Calculated properties

compound	case	functional	remark	result
gas-phase reaction between RuOF4 and HCl yielding the addition product Ru(OH)ClF4	-	transition-state theory with Eckart tunneling on PW6B95-D3(BJ)//ωB97X-D3(BJ)	not checked against measurements; spin-contaminated; needs a change of spin, so may be far slower; may be far slower at low pressure	log10 of the high-pressure-limit rate constant (cm³ molecule⁻¹ s⁻¹) for the triplet pathway at 100 °C -28.7; log10 of the high-pressure-limit rate constant (cm³ molecule⁻¹ s⁻¹) for the triplet pathway at 200 °C -25.2; log10 of the high-pressure-limit rate constant (cm³ molecule⁻¹ s⁻¹) for the triplet pathway at 300 °C -22.8; log10 of the high-pressure-limit rate constant (cm³ molecule⁻¹ s⁻¹) for the triplet pathway at 400 °C -21.2
bimolecular oxidative-addition reaction between Ir(CH2CHCH2)(CO)2(g) and HCl(g) producing IrH(CH2CHCH2)Cl(CO)2(g)	-	transition-state theory with Eckart tunneling on PBE0-D3(BJ)//ωB97X-D3(BJ)	the same calculation in ωB97M-V missed its lab check on rates; may be far slower at low pressure	log10(k∞/cm³ molecule⁻¹ s⁻¹) at 100 °C -17.8; log10(k∞/cm³ molecule⁻¹ s⁻¹) at 200 °C -16.9; log10(k∞/cm³ molecule⁻¹ s⁻¹) at 300 °C -16.2; log10(k∞/cm³ molecule⁻¹ s⁻¹) at 400 °C -15.7
gas-phase reaction SiCl3(CH2CH2CH3) + Si(OH)(CH3)(OSiH3)2 → Si(CH3)(OSiH3)2(OSiCl2(CH2CH2CH3)) + HCl	second reactant: a molecular model of a silanol beside a methyl; surface modeled: a low-k organosilicate	transition-state theory with Eckart tunneling on PW6B95-D3(BJ)//ωB97X-D3(BJ)	not checked against measurements; part of the path wasn't followed, so the barrier may be higher	log10(k∞/cm³ molecule⁻¹ s⁻¹) at 100 °C -23.8; log10(k∞/cm³ molecule⁻¹ s⁻¹) at 200 °C -22.5; log10(k∞/cm³ molecule⁻¹ s⁻¹) at 300 °C -21.6; log10(k∞/cm³ molecule⁻¹ s⁻¹) at 400 °C -21.0
Rh(CO)2 + SiCl4 abstraction channel of the gas-phase RhCl(CO)2 + SiCl3 reaction	-	transition-state theory with Eckart tunneling on ωB97M-V//ωB97X-D3(BJ)	not checked against measurements; in ωB97M-V at 300 °C it's limited by collisions, so only an upper bound; part of the path wasn't followed, so the barrier may be higher; overstated, as the saddle lies below the reactants	log10(k∞/cm³ molecule⁻¹ s⁻¹) at 100 °C -9.6; log10(k∞/cm³ molecule⁻¹ s⁻¹) at 200 °C -9.6; log10(k∞/cm³ molecule⁻¹ s⁻¹) at 300 °C -9.5; log10(k∞/cm³ molecule⁻¹ s⁻¹) at 400 °C -9.5
gas-phase reaction MoF6 + cyclo[CH2SiH2CH2SiH2] → Mo(CH2SiH2CH2SiH2F)F5	second reactant: a molecular model of a carbosilane ring of two Si; surface modeled: a low-k organosilicate	transition-state theory with Eckart tunneling on PW6B95-D3(BJ)//ωB97X-D3(BJ)	not checked against measurements	log10(k∞/cm³ molecule⁻¹ s⁻¹) at 100 °C -31.1; log10(k∞/cm³ molecule⁻¹ s⁻¹) at 200 °C -27.7; log10(k∞/cm³ molecule⁻¹ s⁻¹) at 300 °C -25.5; log10(k∞/cm³ molecule⁻¹ s⁻¹) at 400 °C -23.9
Al(C2H4)(C2H5)2 + H2O abstraction channel of the gas-phase Al(C2H5)3 + OH reaction	-	transition-state theory with Eckart tunneling on PBE0-D3(BJ)//ωB97X-D3(BJ)	in ωB97M-V at 300 °C it's limited by collisions, so only an upper bound; overstated, as the saddle lies below the reactants; the pair may be trapped as a complex	log10(k∞/cm³ molecule⁻¹ s⁻¹) at 100 °C -9.2; log10(k∞/cm³ molecule⁻¹ s⁻¹) at 200 °C -9.2; log10(k∞/cm³ molecule⁻¹ s⁻¹) at 300 °C -9.1; log10(k∞/cm³ molecule⁻¹ s⁻¹) at 400 °C -9.1
protolytic elimination of HCl from WO2Cl2 + N2H4 to form WO2(NH2NH)Cl in the gas phase	-	transition-state theory with Eckart tunneling on CCSD(T)//ωB97X-D3(BJ)	the same calculation in ωB97M-V missed its lab check on rates; its basis overbinds saddles with such heavy atoms, so the barrier is probably too low	log10(k∞/cm³ molecule⁻¹ s⁻¹) at 100 °C -16.4; log10(k∞/cm³ molecule⁻¹ s⁻¹) at 200 °C -16.0; log10(k∞/cm³ molecule⁻¹ s⁻¹) at 300 °C -15.8; log10(k∞/cm³ molecule⁻¹ s⁻¹) at 400 °C -15.5
the gas-phase ligand exchange MoO2Br2 + Zn(C2H5)2 → MoO2(C2H5)Br + Zn(C2H5)Br	-	transition-state theory with Eckart tunneling on PBE0-D3(BJ)//ωB97X-D3(BJ)	not checked against measurements	log10(k∞/cm³ molecule⁻¹ s⁻¹) at 100 °C -16.6; log10(k∞/cm³ molecule⁻¹ s⁻¹) at 200 °C -16.5; log10(k∞/cm³ molecule⁻¹ s⁻¹) at 300 °C -16.4; log10(k∞/cm³ molecule⁻¹ s⁻¹) at 400 °C -16.4